{"compound": "Mg5Bi", "space_group": "R32", "method": "DFT-r2SCAN", "n(Bi 6s) per atom summed over filled states": 2.0, "centre of gravity of the occupied Bi 6s states with respect to the Fermi energy [eV]": -11.50, "n(Bi 6p) per atom summed over filled states": 4.5, "centre of gravity of the occupied Bi 6p states with respect to the Fermi energy [eV]": -3.46}
{"compound": "rutile VO2", "space_group": "P42/mnm", "method": "r2SCAN+U", "n(V 3d) per atom summed over filled states": 2.9, "V 3d-band center vs. VBM (occupied states) [eV]": -3.41, "n(O 2p) per atom summed over filled states": 4.9, "O 2p-band center vs. VBM (occupied states) [eV]": -3.75}
{"compound": "C15H10F2N2O5", "space_group": "Pc", "method": "r2SCAN+rVV10", "n(C 2p) per atom summed over filled states": 2.6, "C 2p-band center vs. VBM (occupied states) [eV]": -5.01, "n(H 1s) per atom summed over filled states": 0.7, "H 1s-band center vs. VBM (occupied states) [eV]": -5.58, "n(O 2p) per atom summed over filled states": 4.4, "O 2p-band center vs. VBM (occupied states) [eV]": -3.46}
{"compound": "Pu4ZrO10", "space_group": "R-3m", "method": "r2SCAN+U", "n(Pu 6d) per atom summed over filled states": 1.3, "Pu 6d-band center vs. VBM (occupied states) [eV]": -4.20, "n(Pu 5f) per atom summed over filled states": 4.7, "Pu 5f-band center vs. VBM (occupied states) [eV]": -1.78, "n(Zr 4d) per atom summed over filled states": 1.7, "Zr 4d-band center vs. VBM (occupied states) [eV]": -3.98}
{"compound": "HfZr12In3", "space_group": "P4/mmm", "method": "DFT-r2SCAN", "n(Hf 5d) per atom summed over filled states": 2.9, "centre of gravity of the occupied Hf 5d states with respect to the Fermi energy [eV]": -1.45, "n(Zr 4d) per atom summed over filled states": 3.1, "centre of gravity of the occupied Zr 4d states with respect to the Fermi energy [eV]": -1.42, "n(In 5s) per atom summed over filled states": 1.1, "centre of gravity of the occupied In 5s states with respect to the Fermi energy [eV]": -6.28}
{"compound": "Ta3Nb4Mn", "space_group": "P4/mmm", "method": "DFT-r2SCAN", "n(Ta 5d) per atom summed over filled states": 4.0, "centre of gravity of the occupied Ta 5d states with respect to the Fermi energy [eV]": -1.70, "n(Nb 4d) per atom summed over filled states": 4.3, "centre of gravity of the occupied Nb 4d states with respect to the Fermi energy [eV]": -1.84, "n(Mn 3d) per atom summed over filled states": 5.7, "centre of gravity of the occupied Mn 3d states with respect to the Fermi energy [eV]": -2.21}
{"compound": "Ca3Pd2Ag4", "space_group": "C2/m", "method": "DFT-r2SCAN", "n(Pd 4d) per atom summed over filled states": 9.7, "centre of gravity of the occupied Pd 4d states with respect to the Fermi energy [eV]": -2.49, "n(Ag 4d) per atom summed over filled states": 9.9, "centre of gravity of the occupied Ag 4d states with respect to the Fermi energy [eV]": -5.00}
{"compound": "hexagonal Gd(OH)3", "method": "DFT-r2SCAN", "n(H 1s) per atom summed over filled states": 0.3, "H 1s-band center vs. VBM (occupied states) [eV]": -5.30}
{"compound": "Cs3HgCl5", "space_group": "I4/mcm", "method": "r2SCAN+rVV10", "n(Cs 5p) per atom summed over filled states": 6.0, "Cs 5p-band center vs. VBM (occupied states) [eV]": -6.41, "n(Hg 5d) per atom summed over filled states": 10, "Hg 5d-band center vs. VBM (occupied states) [eV]": -5.58, "n(Cl 3p) per atom summed over filled states": 5.7, "Cl 3p-band center vs. VBM (occupied states) [eV]": -1.31}
{"compound": "ScPd6Ge", "space_group": "Amm2", "method": "DFT-r2SCAN", "n(Ge 4p) per atom summed over filled states": 2.7, "centre of gravity of the occupied Ge 4p states with respect to the Fermi energy [eV]": -4.27}
{"compound": "SrIrAs", "space_group": "P213", "method": "DFT-r2SCAN", "n(Ir 5d) per atom summed over filled states": 8.3, "centre of gravity of the occupied Ir 5d states with respect to the Fermi energy [eV]": -2.51, "n(As 4s) per atom summed over filled states": 1.7, "centre of gravity of the occupied As 4s states with respect to the Fermi energy [eV]": -11.84, "n(As 4p) per atom summed over filled states": 3.9, "centre of gravity of the occupied As 4p states with respect to the Fermi energy [eV]": -4.04}
{"compound": "AlS", "space_group": "R-3m", "method": "r2SCAN+rVV10", "n(Al 3p) per atom summed over filled states": 1.7, "n(S 3p) per atom summed over filled states": 4.7, "S 3p-band center vs. VBM (occupied states) [eV]": -3.52}
{"compound": "Ag6Zn5Ga", "space_group": "Cmmm", "method": "DFT-r2SCAN", "n(Ag 4d) per atom summed over filled states": 9.8, "centre of gravity of the occupied Ag 4d states with respect to the Fermi energy [eV]": -5.51, "n(Zn 3d) per atom summed over filled states": 10, "centre of gravity of the occupied Zn 3d states with respect to the Fermi energy [eV]": -7.92, "n(Ga 4s) per atom summed over filled states": 1.5, "centre of gravity of the occupied Ga 4s states with respect to the Fermi energy [eV]": -6.81}
{"compound": "LiGeF3", "space_group": "R-3", "method": "r2SCAN+rVV10", "n(Ge 4s) per atom summed over filled states": 1.5, "Ge 4s-band center vs. VBM (occupied states) [eV]": -4.35, "n(Ge 4p) per atom summed over filled states": 1.1, "Ge 4p-band center vs. VBM (occupied states) [eV]": -3.65, "n(F 2p) per atom summed over filled states": 5.6, "F 2p-band center vs. VBM (occupied states) [eV]": -4.51}
{"compound": "BaMgZn3", "space_group": "P42/mmc", "method": "DFT-r2SCAN", "n(Ba 5p) per atom summed over filled states": 6.0, "centre of gravity of the occupied Ba 5p states with respect to the Fermi energy [eV]": -13.65, "n(Zn 3d) per atom summed over filled states": 10, "centre of gravity of the occupied Zn 3d states with respect to the Fermi energy [eV]": -7.28}
{"compound": "C12H12N4S2", "space_group": "P-1", "method": "r2SCAN+rVV10", "n(C 2p) per atom summed over filled states": 2.6, "C 2p-band center vs. VBM (occupied states) [eV]": -5.34, "n(H 1s) per atom summed over filled states": 0.6, "H 1s-band center vs. VBM (occupied states) [eV]": -6.78, "n(N 2p) per atom summed over filled states": 3.7, "N 2p-band center vs. VBM (occupied states) [eV]": -5.29}
{"compound": "Ba2RhPtSn4", "space_group": "Amm2", "method": "DFT-r2SCAN", "n(Sn 5s) per atom summed over filled states": 1.5, "centre of gravity of the occupied Sn 5s states with respect to the Fermi energy [eV]": -7.30, "n(Sn 5p) per atom summed over filled states": 2.9, "centre of gravity of the occupied Sn 5p states with respect to the Fermi energy [eV]": -2.79}
{"compound": "CaPtAu3", "space_group": "Cmcm", "method": "DFT-r2SCAN", "n(Pt 5d) per atom summed over filled states": 9.2, "centre of gravity of the occupied Pt 5d states with respect to the Fermi energy [eV]": -2.94, "n(Au 5d) per atom summed over filled states": 9.8, "centre of gravity of the occupied Au 5d states with respect to the Fermi energy [eV]": -4.45}
{"compound": "Ti3Sn", "space_group": "Pmmn", "method": "DFT-r2SCAN", "n(Ti 3d) per atom summed over filled states": 3.0, "centre of gravity of the occupied Ti 3d states with respect to the Fermi energy [eV]": -1.39, "n(Sn 5s) per atom summed over filled states": 1.4, "centre of gravity of the occupied Sn 5s states with respect to the Fermi energy [eV]": -8.37, "n(Sn 5p) per atom summed over filled states": 3.3, "centre of gravity of the occupied Sn 5p states with respect to the Fermi energy [eV]": -3.22}
{"compound": "C4H7N3O2", "space_group": "P21/c", "method": "r2SCAN+rVV10", "n(C 2p) per atom summed over filled states": 2.4, "C 2p-band center vs. VBM (occupied states) [eV]": -5.59, "n(H 1s) per atom summed over filled states": 0.5, "H 1s-band center vs. VBM (occupied states) [eV]": -6.91, "n(O 2p) per atom summed over filled states": 4.9, "O 2p-band center vs. VBM (occupied states) [eV]": -3.44}
{"compound": "TlAgSrF6", "space_group": "P42nm", "method": "DFT-r2SCAN", "n(Tl 6s) per atom summed over filled states": 0.6, "Tl 6s-band center vs. VBM (occupied states) [eV]": -6.70, "n(Tl 6p) per atom summed over filled states": 0.5, "Tl 6p-band center vs. VBM (occupied states) [eV]": -4.61, "n(Ag 4d) per atom summed over filled states": 9.9, "Ag 4d-band center vs. VBM (occupied states) [eV]": -0.71}
{"compound": "U2AsON", "space_group": "P3m1", "method": "DFT-r2SCAN", "n(As 4p) per atom summed over filled states": 3.5, "centre of gravity of the occupied As 4p states with respect to the Fermi energy [eV]": -2.33, "n(O 2p) per atom summed over filled states": 4.6, "centre of gravity of the occupied O 2p states with respect to the Fermi energy [eV]": -5.82, "n(N 2p) per atom summed over filled states": 3.7, "centre of gravity of the occupied N 2p states with respect to the Fermi energy [eV]": -3.77}
{"compound": "CsYCdI6", "space_group": "P312", "method": "r2SCAN+rVV10", "n(Cs 5p) per atom summed over filled states": 6.0, "Cs 5p-band center vs. VBM (occupied states) [eV]": -7.21, "n(Y 4d) per atom summed over filled states": 1.7, "n(Cd 4d) per atom summed over filled states": 10, "Cd 4d-band center vs. VBM (occupied states) [eV]": -7.49, "n(I 5p) per atom summed over filled states": 5.5}
{"compound": "C18H18GeSn", "space_group": "P-1", "method": "r2SCAN+rVV10", "n(Ge 4p) per atom summed over filled states": 2.7, "Ge 4p-band center vs. VBM (occupied states) [eV]": -2.05, "n(C 2p) per atom summed over filled states": 3.2, "C 2p-band center vs. VBM (occupied states) [eV]": -4.23, "n(H 1s) per atom summed over filled states": 0.8, "H 1s-band center vs. VBM (occupied states) [eV]": -4.70}
{"compound": "Y2PdPtGa4", "space_group": "Amm2", "method": "DFT-r2SCAN", "n(Y 4d) per atom summed over filled states": 2.1, "centre of gravity of the occupied Y 4d states with respect to the Fermi energy [eV]": -2.61, "n(Pd 4d) per atom summed over filled states": 9.2, "centre of gravity of the occupied Pd 4d states with respect to the Fermi energy [eV]": -3.56, "n(Pt 5d) per atom summed over filled states": 8.9, "centre of gravity of the occupied Pt 5d states with respect to the Fermi energy [eV]": -3.68}
{"compound": "MnIrPt14", "space_group": "Amm2", "method": "DFT-r2SCAN", "n(Mn 3d) per atom summed over filled states": 5.5, "centre of gravity of the occupied Mn 3d states with respect to the Fermi energy [eV]": -2.88, "n(Ir 5d) per atom summed over filled states": 7.9, "centre of gravity of the occupied Ir 5d states with respect to the Fermi energy [eV]": -3.22, "n(Pt 5d) per atom summed over filled states": 8.9, "centre of gravity of the occupied Pt 5d states with respect to the Fermi energy [eV]": -3.47}
{"compound": "EuBS3O12", "space_group": "C2/c", "method": "DFT-r2SCAN", "n(S 3p) per atom summed over filled states": 1.3, "S 3p-band center vs. VBM (occupied states) [eV]": -6.47, "n(O 2p) per atom summed over filled states": 4.8, "O 2p-band center vs. VBM (occupied states) [eV]": -3.12}
{"compound": "α-ScO(OH)", "space_group": "Pnma", "method": "DFT-r2SCAN", "n(Sc 3d) per atom summed over filled states": 1.2, "Sc 3d-band center vs. VBM (occupied states) [eV]": -2.10, "n(O 2p) per atom summed over filled states": 5.0, "O 2p-band center vs. VBM (occupied states) [eV]": -1.91, "n(H 1s) per atom summed over filled states": 0.3, "H 1s-band center vs. VBM (occupied states) [eV]": -5.50}
{"compound": "W10Si3B3", "space_group": "Fmm2", "method": "DFT-r2SCAN", "n(W 5d) per atom summed over filled states": 5.0, "centre of gravity of the occupied W 5d states with respect to the Fermi energy [eV]": -3.76, "n(Si 3p) per atom summed over filled states": 2.8, "centre of gravity of the occupied Si 3p states with respect to the Fermi energy [eV]": -5.24, "n(B 2p) per atom summed over filled states": 2.6, "centre of gravity of the occupied B 2p states with respect to the Fermi energy [eV]": -5.14}
{"compound": "Rb2LaNpO6", "space_group": "Fm-3m", "method": "DFT-r2SCAN", "n(Np 6d) per atom summed over filled states": 1.8, "Np 6d-band center vs. VBM (occupied states) [eV]": -2.87, "n(Np 5f) per atom summed over filled states": 3.5, "Np 5f-band center vs. VBM (occupied states) [eV]": -1.90, "n(O 2p) per atom summed over filled states": 4.6, "O 2p-band center vs. VBM (occupied states) [eV]": -1.69}
{"compound": "LaRu4P3", "space_group": "P4/mmm", "method": "DFT-r2SCAN", "n(P 3p) per atom summed over filled states": 3.3, "centre of gravity of the occupied P 3p states with respect to the Fermi energy [eV]": -4.94}
{"compound": "La9Al3N2", "space_group": "P-3m1", "method": "DFT-r2SCAN", "n(N 2p) per atom summed over filled states": 3.8, "centre of gravity of the occupied N 2p states with respect to the Fermi energy [eV]": -3.57}